Formula & Space group & Case & Theory & Remark & Result \\
\hline
WV3SeTe7 & R3m & neutral V vacancy (site 2 of 3), 36-atom cell, from the pure elements & r2SCAN+rVV10 & doubtful: the cells may differ in a second way, such as a distortion that only some of them made, so their differences needn't come from the stated change & defect formation energy 2.56 eV \\
CaTl₂Br₄ (calcium thallium bromide) & C2/m, #12 & (1 0 0) surface, 18.3 Å film & r²SCAN & - & theoretical band gap 3.81 eV \\
RbC (rubidium carbide) & Pnma, #62 & (0 1 0) surface, 11.7 Å film & r²SCAN & - & theoretical smallest direct gap 2.691 eV \\
intermetallic MgYAuAg (1 1 0) surface & F-43m, #216 & 9.7 Å film & HSE & doubtful & density of states within about 0.2 eV of the Fermi level 0.618 states/eV per atom \\
rutile VO₂ (1 1 0) surface & - & 6.4 Å film & r²SCAN & - & density of states within about 0.2 eV of the Fermi level 0.158 states/eV per atom; spin polarisation near the Fermi level 100 %; largest spin moment on one atom 0.905 μB \\
Cu₃Se₂Cl₂ & I2₁3, #199 & - & r²SCAN & - & lattice constant a 8.520 Å; density 4.505 g/cm³; mean distance to the nearest neighbour 2.301 Å; mean distance from Se to its 3 nearest neighbours 2.285 Å \\
intermetallic Ta₂V₃W & R-3m, #166 & neutral Ta-on-W antisite defect, 24-atom cell & HISS+SOC & - & density of states within about 0.4 eV of the Fermi level 0.506 states/eV per atom \\
ordered CsAu₂As₀.₅P₀.₅ & Amm2, #38 & - & MACE-MPA-0+D3(BJ) (machine-learned potential) & - & energy of formation -0.28 eV/atom \\
Sc₃PtC (scandium platinum carbide) & Imma, #74 & neutral C vacancy, 30-atom cell & r²SCAN & - & density of states within about 0.4 eV of the Fermi level 0.819 states/eV per atom \\
Rh3Cu7 & C2/m & (110) surface, 3.5 Å film & HSE & - & density of states within about 0.2 eV of the Fermi level 0.528 states/eV per atom \\
ordered Pb₂GeTe₀.₅Se₂.₅ & C2/m, #12 & - & GGA-PBEsol & - & energy of formation -0.38 eV/atom \\
VSi₂ (vanadium silicide) & P3₂12, #153 & Zn substituting for Si, 1 in 18 & AM05 & - & density of states within about 0.4 eV of the Fermi level 0.462 states/eV per atom \\
intermetallic Pd₅Au₇ & - & (100) thin film, about 13 Å thick ({10-12} on the underlying hexagonal axes), with Cd for the outermost Au & r²SCAN & - & density of states within about 0.2 eV of the Fermi level 0.442 states/eV per atom \\
ScNiGe (scandium nickel germanide) & Pnma, #62 & (0 1 0) surface, 6.1 Å film & r²SCAN & - & work function 4.24 eV \\
Zr₄CuP (zirconium copper phosphide) & P4/mcc, #124 & S substituting for P, 1 in 4 & WC & doubtful: it includes the strain energy of another functional's geometry & substitution energy -0.19 eV \\
intermetallic Sc₂Pt₂Ga (1 0 0) surface & Immm, #71 & 8.5 Å film & r²SCAN & - & surface energy 1.60 J/m2 \\
ScMnSi (scandium manganese silicide) & Pnma, #62 & - & r²SCAN & - & volume 16.7 Å³/atom \\
BaCuO₂ (barium copper oxide) & P3₁21, #152 & (10-10) surface, 6.5 Å film & GGA-PBEsol & - & electron affinity 2.35 eV \\
Ru7Ir5 & P3m1 & Ni substituting for Ru (site 3 of 7), 14.3% Ni & r²SCAN & - & density of states within about 0.4 eV of the Fermi level 0.941 states/eV per atom \\
La4CoBi2 & I4/mmm & (100) surface, 5.0 Å film & HISS & doubtful: it includes the strain energy of another functional's geometry & surface energy 0.69 J/m2 \\
Sc₄SiTe₃ & I4/mmm, #139 & - & r²SCAN & - & density of states within about 0.2 eV of the Fermi level 0.465 states/eV per atom \\
Rb₂Hg₃Sn₂S₈ (rubidium mercury tin sulfide) & P-1, #2 & - & r²SCAN & - & shear modulus (Hill average) 5.97 GPa; Young's modulus (Hill average) 15.91 GPa; Poisson's ratio (Hill average) 0.331; longitudinal speed of sound in a polycrystal 2.230 km/s; transverse speed of sound in a polycrystal 1.120 km/s; elastic Debye temperature 121.1 K \\
intermetallic IrCo₆Pt & Pmmm, #47 & neutral Co vacancy (site 3 of 3), 32-atom cell, from the pure elements & GGA-PBEsol & - & defect formation energy 1.94 eV \\
ordered LaAs₀.₅Sb₀.₁₂₅P₀.₃₇₅ & I4/mmm, #139 & - & GGA-PBEsol & - & volume 28.4 Å³/atom \\